Calculated properties

Q: What does DFT (PBEsol) give for substitutional gallium at the Σ7 (321)[1̄11] symmetric tilt grain boundary of fcc Al (one gallium atom for every 0.30 nm² of grain boundary, elongated normal to it at 0 K with transverse dimensions constrained, 52-site bicrystal of least width 4.9 Å, boundaries separated by 14 Å, strain based on the clean bicrystal's length, positive values tensile) (remark: not fully relaxed; a rearranged structure's, as it has already given way in part)?
A: The normal stress (at 22.5% strain) is 6.0 GPa and the normal stress (at 30% strain) is 6.4 GPa.

Task: estimate the HSE06 hybrid DFT result for an O atom (bonded to 3 Al at 1.73 to 1.90 Å; 2.2 Å from the defect's centre; 2.4 Å into the amorphous Al2O3 from the interface) at an O vacancy (charge 0; 1.9 Å into the amorphous Al2O3 from the interface) in a stack of bixbyite-In₂O₃(001)/a-Al₂O₃ heterostructure (remark: one small model of the interface).
Answer: intrinsic-atomic-orbital (IAO) charge of O (ground state) -0.89 e